| compound | symmetry | theory | calculated minimum direct band gap [eV] |
|---|---|---|---|
| rhombohedral LiOH | R3m | GW (G₀W₀@PBE) | 7.753 |